First-principles data

delta′-strontium metasilicate (#14), Se_O (site 3 of 6), site fraction 1/24
functional: vdW-DF-cx
remark: doubtful: it includes the strain energy of another functional's geometry
energy of substitution: 5.43 eV

U2Ni3Al (#194), (10-10) face, t_film = 13.4 Å
functional: DFT (PBEsol)
total magnetic moment per atom: 0.41 μB per atom

Ca3LaInSnGe4 (#6)
functional: MS2
DOS within ~0.4 eV of EF: 0.374 states/eV per atom

ScZrSnC (#187), Zr_Sc[0], simulation box of 32 atoms
functional: DFT (LDA)
DOS within ~0.4 eV of EF: 0.336 states/eV per atom